We ran HSE06-D3(BJ)//r2SCAN+rVV10 on the reaction Si2H6(g) → Si2H5* + H* (dissociative adsorption) at neighbouring atoms of two dimers in one row (bare Ge and bare Ge) on 2×1 reconstruction of the clean Si(001) surface (2.36 nm² cell) (remark: r2SCAN+rVV10 missed its lab check on barriers; a state with two lone dangling bonds may have a lower, spin-polarized form) and found that its activation barrier (from the adsorbed state) is 0.64 eV, its transition-state energy (relative to the separated reactants) is -0.17 eV, its reverse barrier is 1.74 eV and its overall barrier (largest rise from any state to a later one) is 0.64 eV. We ran HSE06-D3(BJ)//r2SCAN+rVV10 on the reaction Ru(PhEt)(Et-chd·H)* + H2 → RuH(PhEt)(Et-chd·H)* + H* (with that H on an atom that held the fragment) on methylated amorphous SiO2 (a model of SiOCH), with 2.8 Si-CH3 and 1.4 OH per nm², carrying the product of O-H* + Ru(PhEt)(Et-chd) → O-Ru(PhEt)(Et-chd·H)* (1.45 nm² cell) (remark: not checked against measurements; a lower path may exist; one patch of a glass that a learned potential made; the slab may have a lower form) and found that its activation barrier (from the adsorbed state) is 1.16 eV and its transition-state energy (relative to the separated reactants) is 1.09 eV. When the reaction ZnEt2 → ZnEt* + Et* (dissociative adsorption) on clean (110) surface of Mo (1.12 nm² cell) is calculated with r2SCAN+rVV10 (remark: this method missed its lab check on barriers; the saddle may be that of another motion), the activation barrier (from the adsorbed state) is 0.02 eV, the transition-state energy (relative to the separated reactants) is -2.02 eV, the reverse barrier is 0.78 eV and the overall barrier (largest rise from any state to a later one) is 0.02 eV. When the etch step CH2F2(g) → CH2 (on 1 N) + 2 F (each on 1 Al) (CH2F2 breaking its C-F bond) on bare AlN(10-10) slab (0.93 nm² cell) is calculated with r2SCAN+rVV10 (remark: not checked against measurements), the activation barrier (from the adsorbed state) is 0.91 eV, the transition-state energy (relative to the separated reactants) is -0.10 eV and the reverse barrier is 5.60 eV. We ran r2SCAN+rVV10 on the etch step (*Si)SiF3 + HF(g) → *SiH + SiF4(g) (HF breaking the last Si-Si back bond; once the site has reacted with 2 F2) on Si(111):F with one F per top Si (1.15 nm² cell) (remark: this method missed its lab check on barriers; a lower path may exist; an adsorbed atom starts beneath the surface) and found that its activation barrier (from the adsorbed state) is 1.57 eV, its transition-state energy (relative to the separated reactants) is 1.26 eV, its reverse barrier (from the adsorbed products) is 3.52 eV and its overall barrier (largest rise from any state to a later one, desorption included) is 1.57 eV. When the reaction O-H* + O-SiH2(NHtBu)* → (O)2SiH2* + tBuNH2 (later ligand exchange; following O-H* + SiH2(NHtBu)2 → O-SiH2(NHtBu)* + tBuNH2; the grafted Si is bonded to one O of the surface) on α-phase Al₂O₃(0001) surface after hydroxylation, with an areal density of bridging OH of 15.3 nm⁻² (1.37 nm² cell) is calculated with r2SCAN+rVV10 (remark: this method missed its lab check on barriers; a higher saddle may lie on the way), the activation barrier is 0.87 eV. When the reaction O-H* + MoO2Br2 → O-MoO2Br* + HBr on amorphous TiO₂ with 4.1×10¹⁴ OH/cm² (1.46 nm² cell) is calculated with ωB97M-V//r2SCAN+rVV10 (remark: r2SCAN+rVV10 missed its lab check on barriers; a higher saddle may lie on the way; a lower path may exist; one patch of a glass that a learned potential made), the activation barrier (from the adsorbed state) is 0.61 eV and the transition-state energy (relative to the separated reactants) is -0.77 eV. We ran RPBE//r2SCAN+rVV10 on the reaction SiMe3(OMe) → C4H11OSi* + H* (by C-H scission; SiMe3(OMe) = methoxytrimethylsilane) on bare W(110) (1.13 nm² cell) (remark: r2SCAN+rVV10 missed its lab check on barriers) and found that its activation barrier (from the adsorbed state) is 0.54 eV and its transition-state energy (relative to the separated reactants) is 0.98 eV. We ran HSE06-D3(BJ)//r2SCAN+rVV10 on the reaction O-H* + O-SiH2(NHtBu)* → (O)2SiH2* + tBuNH2 (later ligand exchange; following O-H* + SiH2(NHtBu)2 → O-SiH2(NHtBu)* + tBuNH2; the grafted Si is bonded to one O of the surface) on a-InGaZnO₄ surface, OH coverage 6.9 nm⁻² (1.16 nm² cell) (remark: r2SCAN+rVV10 missed its lab check on barriers; may be largely strain; one patch of a glass that a learned potential made; the saddle covers only part of the step) and found that its activation barrier is 0.66 eV and its reverse barrier (from the adsorbed products) is 0.06 eV. When the reaction Ge2H6(g) + H* → GeH3* + GeH4(g) (exchange with a surface group; the molecule's Ge atom gives one of its own H atoms to the leaving group, and takes the surface's) at a surface Ge atom on Ge(110)-H surface (1.36 nm² cell) is calculated with ωB97M-V//r2SCAN+rVV10 with a CCSD(T) cluster correction (remark: not checked against measurements), the activation barrier (from the adsorbed state) is 1.67 eV, the transition-state energy (relative to the separated reactants) is 1.35 eV, the reverse barrier (from the adsorbed products) is 1.81 eV and the overall barrier (largest rise from any state to a later one, desorption included) is 1.67 eV. We ran optB88-vdW//r2SCAN+rVV10 on the reaction F* + HfCl4 → Cl* + HfFCl3 on non-crystalline Si₃N₄ with areal densities of 4.3 F and 4.3 NH per square nanometre (1.16 nm² cell) (remark: r2SCAN+rVV10 missed its lab check on barriers; its edge-sharing tetrahedra may be unusually reactive; one patch of a glass that a learned potential made; the slab has a lower form) and found that its activation barrier (from the adsorbed state) is 1.13 eV and its transition-state energy (relative to the separated reactants) is 0.14 eV. We ran rev-vdW-DF2//r2SCAN+rVV10 on the reaction [C4H10O3Si]H* + MoCl5 → [C4H10O3Si]MoCl4* + HCl at a full inhibitor layer of butyltrihydroxysilane (bound by Si(nBu)(OH)3 → SiC4H11O3* + ½ H2; 5.6 per nm²), less one molecule per cell, on bare TiN(100) (1.78 nm² cell) (remark: not checked against measurements; the adsorbed precursor is ionized, so this holds only at about one per cell) and found that its activation barrier (from the adsorbed state) is 1.97 eV. We ran RPBE//r2SCAN+rVV10 on the ligand transfer Cl* + HCOOH → HCOO* + HCl, which hands HCOO to a top Hf atom (originally bonded to 4 O and 3 Cl) on chlorine-terminated m-HfO₂(-111) with a Cl surface density of 9.2 nm⁻² (1.31 nm² cell) (remark: r2SCAN+rVV10 missed its lab check on barriers; a lower path may exist; includes the strain of a crowded layer) and found that its activation barrier (from the adsorbed state) is 0.80 eV and its transition-state energy (relative to the separated reactants) is 1.19 eV. When the reaction Hf(NEtMe)4 → Hf(NEtMe)3* + NEtMe* (Hf(NEtMe)4 = tetrakis(ethylmethylamido)hafnium) on 0.25 ML O(hcp)/Ru(0001) in the (2×2) phase (1.01 nm² cell) is calculated with rev-vdW-DF2//r2SCAN+rVV10 (remark: r2SCAN+rVV10 missed its lab check on barriers; crowded by its periodic images), the activation barrier (from the adsorbed state) is 0.14 eV and the transition-state energy (relative to the separated reactants) is -2.38 eV. When the reaction RuO4 → RuO4* (between the inhibitors) at a full inhibitor layer of butylphosphonic acid (bound by BuPO3H2 → PC4H10O3* + ½ H2; 5.4 per nm²), less one molecule per cell, on bare Cu(111) (1.48 nm² cell) is calculated with optB88-vdW//r2SCAN+rVV10 (remark: not checked against measurements; the adsorbed precursor is ionized, so this holds only at about one per cell; the inhibitors move aside, over an unknown barrier; the reference layer relaxed to a lower form; the top may be a constrained point on the way into the layer), the activation barrier (from the adsorbed state) is 0.76 eV. We ran ωB97M-V//r2SCAN+rVV10 on the reaction SiH2Cl2(g) + H* → SiH2Cl* + HCl(g) (exchange with a surface group; the two bonds swap partners) at a surface Si atom at a step's edge on H-saturated 4H-SiC(000-1) with single-bilayer steps (2.62 nm² cell) (remark: not checked against measurements; a higher saddle may lie on the way) and found that its activation barrier (from the adsorbed state) is 2.81 eV, its transition-state energy (relative to the separated reactants) is 2.37 eV, its reverse barrier (from the adsorbed products) is 1.69 eV and its overall barrier (largest rise from any state to a later one, desorption included) is 2.81 eV. We ran r2SCAN+rVV10 on the reaction Si-O + NH3 → Si-NH2 + H-O of one molecule with one Si-O bond in Si₂N₂O (amorphous) (mean over 3 typical bonds) (remark: barely checked against measurements; a learned potential made the glass; probably about 0.2 eV too low, to judge by coupled cluster on molecules; at some sites the attacked bond doesn't fully break; includes the molecule's move from another atom, where it may react more easily; at some sites a higher saddle may lie on the way) and found that its activation barrier (from the molecule's lowest state beside the bond) is 2.96 eV. We ran rev-vdW-DF2//r2SCAN+rVV10 on the reaction C2H5* → H* + C2H4(g) (β-hydride elimination; the group's β H atom goes to a surface As atom that is bonded to its site) at two bonded surface atoms (Al-C2H5 and bare As) on otherwise clean AlAs(110) (1.36 nm² cell) (remark: not checked against measurements) and found that its activation barrier is 1.40 eV, its reverse barrier (from the adsorbed products) is 0.38 eV and its overall barrier (largest rise from any state to a later one, desorption included) is 1.65 eV. When the reaction OH* + H2 → H* + H2O on amorphous MoO₃ slab with a surface OH density of 4.1 per nm², modeling the native oxide on molybdenum (1.46 nm² cell) is calculated with HSE06-D3(BJ)//r2SCAN+rVV10 (remark: r2SCAN+rVV10 missed its lab check on barriers; a higher saddle may lie on the way; a lower path may exist; one patch of a glass that a learned potential made), the activation barrier (from the adsorbed state) is 1.42 eV and the transition-state energy (relative to the separated reactants) is 1.26 eV.